{"formula": "rock-salt SnSe", "sg": "Fm-3m", "xc": "DFT-PBEsol", "D_calc [g/cm3]": 6.227, "mean nearest-neighbour distance [Å]": 2.976, "unit cell dimension a [Å]": 5.952, "⟨dNN⟩ (Sn site, 6-fold coordination) [Å]": 2.976, "expt.": "a = 6.02 Å (halite, 298 K); SnSe (orthorhombic distorted rock salt, Pnma): density = 6.18 g/cm³ (300 K)"}
{"formula": "trigonal AlGa2P3", "sg": "#156", "xc": "DFT-PBE", "D_calc [g/cm3]": 3.437, "mean nearest-neighbour distance [Å]": 2.383, "unit cell dimension a [Å]": 3.895, "c [Å]": 9.538, "⟨dNN⟩ (P site, 4-fold coordination) [Å]": 2.385}
{"formula": "tetragonal CrMn3Zn4", "sg": "#123", "xc": "DFT-PBEsol", "remark": "not the ground state", "D_calc [g/cm3]": 7.668, "mean nearest-neighbour distance [Å]": 2.560, "unit cell dimension a [Å]": 5.916, "c [Å]": 2.960, "⟨dNN⟩ (Cr site, 14-fold coordination) [Å]": 2.735}
{"formula": "orthorhombic CSiSnZr", "sg": "#25", "xc": "DFT-PBE", "D_calc [g/cm3]": 5.542, "mean nearest-neighbour distance [Å]": 2.191, "unit cell dimension a [Å]": 3.070, "b-axis lattice constant [Å]": 3.262, "c [Å]": 7.483, "⟨dNN⟩ (Zr site, 2-fold coordination) [Å]": 2.837}
{"formula": "rhombohedral Al3InO6", "sg": "#146", "xc": "DFT-PBEsol", "D_calc [g/cm3]": 5.081, "mean nearest-neighbour distance [Å]": 1.904, "unit cell dimension a [Å]": 4.974, "c [Å]": 13.35, "⟨dNN⟩ (In site, 6-fold coordination) [Å]": 2.171}
{"formula": "hexagonal Cu2SSe", "sg": "#187", "xc": "DFT-PBEsol", "D_calc [g/cm3]": 6.479, "mean nearest-neighbour distance [Å]": 2.476, "unit cell dimension a [Å]": 3.665, "c [Å]": 5.247, "⟨dNN⟩ (Cu site, 8-fold coordination) [Å]": 2.523}
{"formula": "trigonal AsBrHg2", "sg": "#156", "xc": "DFT-PBEsol", "D_calc [g/cm3]": 7.359, "unit cell dimension a [Å]": 4.461, "c [Å]": 7.278, "average distance from the Hg site to its first coordination shell [Å]": 2.722}
{"formula": "monoclinic Ag2CaO2", "sg": "#15", "xc": "DFT-PBE", "D_calc [g/cm3]": 5.072, "mean nearest-neighbour distance [Å]": 2.123, "unit cell dimension a [Å]": 8.774, "b-axis lattice constant [Å]": 9.332, "c [Å]": 6.357, "∠(a, c) of the conventional cell [deg]": 133.6}
{"formula": "orthorhombic NiPdSi2", "sg": "#31", "xc": "DFT-PBEsol", "D_calc [g/cm3]": 6.929, "mean nearest-neighbour distance [Å]": 2.334, "unit cell dimension a [Å]": 3.390, "b-axis lattice constant [Å]": 5.366, "c [Å]": 5.830, "⟨dNN⟩ (Si site, 8-fold coordination) [Å]": 2.493}
{"formula": "tetragonal N2TaZr", "sg": "#123", "xc": "DFT-PBEsol", "D_calc [g/cm3]": 11.28, "mean nearest-neighbour distance [Å]": 2.227, "unit cell dimension a [Å]": 3.150, "c [Å]": 4.453, "⟨dNN⟩ (Zr site, 6-fold coordination) [Å]": 2.227}
{"formula": "hexagonal Mo2NbS8V", "sg": "#187", "xc": "PBE+D3(BJ)", "D_calc [g/cm3]": 4.708, "mean nearest-neighbour distance [Å]": 2.401, "unit cell dimension a [Å]": 3.185, "c [Å]": 23.77, "⟨dNN⟩ (Nb site, 6-fold coordination) [Å]": 2.441}
{"formula": "AgNi2Sn", "sg": "Pmm2", "xc": "DFT-PBEsol", "D_calc [g/cm3]": 9.999, "mean nearest-neighbour distance [Å]": 2.648, "unit cell dimension a [Å]": 4.346, "b-axis lattice constant [Å]": 5.390, "c [Å]": 4.878, "⟨dNN⟩ (Ni site, 12-fold coordination) [Å]": 2.718}
{"formula": "cubic Rh4TiW", "sg": "#216", "xc": "DFT-PBE", "D_calc [g/cm3]": 11.67, "mean nearest-neighbour distance [Å]": 2.675, "unit cell dimension a [Å]": 7.155, "⟨dNN⟩ (Rh site, 6-fold coordination) [Å]": 2.530}
{"formula": "Mn3NiSb3As5", "sg": "Pm", "xc": "DFT-PBE", "remark": "not the ground state", "D_calc [g/cm3]": 7.467, "mean nearest-neighbour distance [Å]": 2.446, "unit cell dimension a [Å]": 5.554, "b-axis lattice constant [Å]": 3.059, "c [Å]": 12.61, "∠(a, c) of the conventional cell [deg]": 90.94}
{"formula": "fcc Ru", "case": "external pressure of 4 GPa", "xc": "DFT-PBEsol", "D_calc [g/cm3]": 12.69, "mean nearest-neighbour distance [Å]": 2.655, "shortest Ru nearest-neighbor distance [Å]": 2.655, "expt.": "Ru (close-packed hexagonal, P63/mmc) at ambient pressure: density = 12.37 g/cm³ (298 K)"}
{"formula": "tetragonal Al3As2N", "sg": "#119", "xc": "DFT-PBE", "D_calc [g/cm3]": 3.728, "mean nearest-neighbour distance [Å]": 2.232, "unit cell dimension a [Å]": 3.762, "c [Å]": 15.41, "average distance from the Al site to its first coordination shell [Å]": 2.232}
{"formula": "rhombohedral CoTi", "sg": "#166", "xc": "DFT-PBEsol", "D_calc [g/cm3]": 6.842, "mean nearest-neighbour distance [Å]": 2.477, "unit cell dimension a [Å]": 2.838, "c [Å]": 11.15, "shortest Co nearest-neighbor distance [Å]": 2.477}
{"formula": "trigonal MgO3SnZn", "sg": "#156", "xc": "DFT-PBEsol", "D_calc [g/cm3]": 4.999, "mean nearest-neighbour distance [Å]": 2.037, "unit cell dimension a [Å]": 3.394, "⟨dNN⟩ (Sn site, 4-fold coordination) [Å]": 2.426}
{"formula": "Hg4Se3S", "sg": "P-43m", "xc": "DFT-r2SCAN", "D_calc [g/cm3]": 7.726, "mean nearest-neighbour distance [Å]": 2.622, "unit cell dimension a [Å]": 6.129, "⟨dNN⟩ (Hg site, 4-fold coordination) [Å]": 2.655}
{"formula": "trigonal HfS10Sn4", "sg": "#164", "xc": "rVV10", "D_calc [g/cm3]": 4.599, "mean nearest-neighbour distance [Å]": 2.612, "unit cell dimension a [Å]": 3.725, "c [Å]": 29.27, "⟨dNN⟩ (Hf site, 6-fold coordination) [Å]": 2.582}
{"formula": "monoclinic O2Sn", "sg": "#5", "xc": "DFT-PBEsol", "D_calc [g/cm3]": 3.116, "mean nearest-neighbour distance [Å]": 1.942, "unit cell dimension a [Å]": 8.683, "b-axis lattice constant [Å]": 14.10, "c [Å]": 5.732, "∠(a, c) of the conventional cell [deg]": 113.7, "expt.": "O2Sn (tetragonal, P42/mnm): density = 7 g/cm³"}
{"formula": "GaB4P5", "sg": "Cm", "xc": "DFT-PBE", "D_calc [g/cm3]": 3.355, "mean nearest-neighbour distance [Å]": 2.009, "unit cell dimension a [Å]": 11.08, "b-axis lattice constant [Å]": 3.324, "c [Å]": 8.223, "∠(a, c) of the conventional cell [deg]": 118.9}
{"formula": "trigonal SnTe4Ti", "sg": "#164", "xc": "rev-vdW-DF2", "D_calc [g/cm3]": 6.341, "mean nearest-neighbour distance [Å]": 2.878, "unit cell dimension a [Å]": 3.974, "c [Å]": 12.96, "⟨dNN⟩ (Sn site, 6-fold coordination) [Å]": 2.946}
{"formula": "Mo2Al3", "sg": "I4/mmm", "xc": "DFT-PBE", "D_calc [g/cm3]": 5.846, "mean nearest-neighbour distance [Å]": 2.655, "unit cell dimension a [Å]": 3.343, "c [Å]": 13.87, "⟨dNN⟩ (Mo site, 14-fold coordination) [Å]": 2.907}